| Crystal | System | Theory | Remark | Ge magnetic moment at the saddle point of the easiest hop [μ_B] | Shortest interatomic distance to Ge at the saddle point of the minimum-barrier jump [angstrom] |
|---|---|---|---|---|---|
| interstitial Ge in amorphous Ti$_{37}$Al$_{27}$C$_{36}$ | relaxed from the largest voids, site-averaged | r²SCAN | a learned potential made the glass | 0.0 | 2.38 |